DFT results

Compound	Case	Method	Remark	Result
a-Ga-Zn-O (cation ratio Ga:Zn = 1:1)	Ga atom (bonded to 5 O at 1.86 to 2.11 Å), defect-free, melt-quenched sample 7	DFT-r2SCAN	such values missed their lab check; a learned potential made the glass	⁷¹Ga NMR quadrupolar coupling parameter C_Q 16.8 MHz; asymmetry ηQ of the quadrupole coupling tensor 0.73
reaction TiCpNCl3* → TiCpCl3* + N* on N/Ti-terminated TiN(100)	-	harmonic transition-state theory on RPBE//rev-vdW-DF2	no saddle was found on the path	log10(kf/s⁻¹) at 200 °C -17.5; log10(kf/s⁻¹) at 300 °C -12.0; log10(kf/s⁻¹) at 400 °C -8.2
N_O with added H near the a-Al2O3/a-InGaZnO4 interface	6.6 Å into the a-InGaZnO4 from interface 2	DFT-HSE06	one site in one model; one charge is only metastable; the glass itself may hold the carrier; the passivant doesn't stay bonded at the defect; includes a wider rearrangement of the stack; an unsure charge correction; its depth differs with its charge; this method missed its lab check	Fermi level above the amorphous InGaZnO4 VBM at which charge states +6 and +5 have equal formation energy 3.46 eV
In_Mo in free-standing monolayer 2H-MoTe2	-	DFT-HSE06	r2SCAN+rVV10 and HSE06 give different structures; such sites, shapes and spins missed their lab check	d(In–Te) to the nearest neighbour at q = +1 2.85 Å; Bader charge on In (q = +1) 0.81 e